Computed values

With GGA-PBEsol, we obtain for tetragonal ordered Ba$_{0.5}$Ca$_{0.5}$HfO$_3$ (space group I-42m) an a-axis length of 5.725 angstrom, a c of 8.318 angstrom, a ρ$_{calc}$ of 7.680 g/cm3, a mean nearest-neighbour distance of 2.186 angstrom and an average bond length from Hf to its 6 closest atoms of 2.083 angstrom.
Calculations on AuCuIn8 (space group C222) with GGA-PBE yield an a-axis length of 6.331 angstrom, a b lattice parameter of 12.17 angstrom, a c of 6.454 angstrom, a ρ$_{calc}$ of 7.875 g/cm3, a mean nearest-neighbour distance of 2.794 angstrom and a minimum distance between any two atoms of 2.772 angstrom.
With PBE+D3(BJ), we obtain for monoclinic ordered W$_{0.5}$Mo$_{0.5}$STe (space group Pm) an a-axis length of 6.245 angstrom, a b lattice parameter of 3.188 angstrom, a c of 12.97 angstrom, a ρ$_{calc}$ of 7.823 g/cm3, a mean nearest-neighbour distance of 2.525 angstrom and a conventional-cell β of 100.1 °.
Calculations on Au incorporated on the Mg sublattice (AuMg) in rock salt MgO (3.7% Au) with GGA-PBEsol yield an a-axis length of 4.238 angstrom, a doped-site bond distance d$_{avg}$, averaged over the 6 nearest neighbours of 2.262 angstrom and a relative change in volume per atom of 1.989 %.
Calculations on O incorporated on the N sublattice (ON) (site 2 of 4) in monoclinic In1 N7 Sc6 (space group C2/m) (1 in 14) with GGA-PBEsol yield an a-axis length of 13.81 angstrom, a b lattice parameter of 3.180 angstrom, a c of 7.777 angstrom, a doped-site bond distance d$_{avg}$, averaged over the 6 nearest neighbours of 2.298 angstrom and a relative change in volume per atom of -0.266 %.
Calculations on Te incorporated on the Cl sublattice (TeCl) in rhombohedral Cl1 H1 Na2 (space group R-3m) (under -0.8% of biaxial strain in the (0001) plane ({111} on the underlying cubic axes), 1 in 7) with GGA-PBEsol yield an a-axis length of 3.692 angstrom, a c of 18.95 angstrom, a doped-site bond distance d$_{avg}$, averaged over the 6 nearest neighbours of 2.977 angstrom and a relative change in volume per atom of 2.995 %.
Calculations on ScTaO4 (space group Pc) with r²SCAN yield an a-axis length of 5.038 angstrom, a b lattice parameter of 5.082 angstrom, a c of 5.183 angstrom and a conventional-cell β of 99.04 °.
With r²SCAN, we obtain for Y incorporated on the Hf sublattice (YHf) (site 1 of 2) in trigonal C5 Hf2 Si3 (space group P3m1) (1 in 8) an a-axis length of 3.269 angstrom, a c of 13.67 angstrom, a doped-site bond distance d$_{avg}$, averaged over the 4 nearest neighbours of 2.252 angstrom and a relative change in volume per atom of 1.056 %.
With GGA-PBEsol, we obtain for cubic Be4 Ni1 Si1 (space group F-43m) an a-axis length of 5.932 angstrom.
Calculations on R8 Ge with GGA-PBE yield an a-axis length of 10.01 angstrom and a c of 5.972 angstrom.
Calculations on orthorhombic Si4 Ta1 Ti1 (space group F222) with GGA-PBEsol yield an a-axis length of 4.774 angstrom, a b lattice parameter of 8.239 angstrom, a c of 8.566 angstrom, a ρ$_{calc}$ of 6.725 g/cm3, a mean nearest-neighbour distance of 2.530 angstrom and an average bond length from Ta to its 10 closest atoms of 2.680 angstrom.
Calculations on tetragonal Al3 Ru2 (space group I4/mmm) with r²SCAN yield an a-axis length of 3.075 angstrom and a c of 14.29 angstrom.